Calculated properties

[RPBE] Ir substituting for Al at the Σ3 (112)[1-10] symmetric tilt grain boundary in CsCl-type IrAl, one antisite atom per 0.88 nm² (remark: not checked against measurements): impurity segregation energy at the most favourable site with respect to a substitutional lattice site in bulk IrAl (negative = exothermic) = -1.44 eV